Simulation summary

At the r2SCAN+U level, hexagonal BaPb2Co3Ge3O12 in P6_3 shows a formation energy per atom of -1.78 eV/atom.

According to r2SCAN, monoclinic Na2CS3 in C2/c has a formation energy per atom of -0.52 eV/atom.

According to HSEsol, orthorhombic AgAu4I5 in C222_1 has a formation energy per atom of -0.10 eV/atom.

According to r2SCAN, fluorite-type SrBr2 has a formation energy per atom of -2.41 eV/atom. Measurements on SrBr2 (P4/n) find a formation enthalpy of -717.6 kJ/mol (298 K).

At the r2SCAN level, monoclinic Bi2In3O8 in C2/m shows a formation energy per atom of -1.47 eV/atom.

According to r2SCAN, orthorhombic Fe7Ni5 in Cmmm has a formation energy per atom of -0.04 eV/atom.

At the HSEsol level, tetragonal RbTlHg2Cl6 in P4/mmm shows a formation energy per atom of -1.09 eV/atom.

According to r2SCAN, hexagonal WOsB2 in P-6m2 has a formation energy per atom of -0.18 eV/atom.

According to r2SCAN, triclinic Ba2SrAg3Cu3Si3Te12 in P1 has a formation energy per atom of -0.61 eV/atom.

According to r2SCAN+rVV10, monoclinic ordered Hg0.25Zn0.75Sb2 in P2_1 has a formation energy per atom of -0.01 eV/atom.

At the r2SCAN level, hexagonal Ru2B3 in P6_3/mmc shows a formation energy per atom of -0.25 eV/atom.

According to r2SCAN, Hf2CN in P63/mmc has a formation energy per atom of -1.55 eV/atom.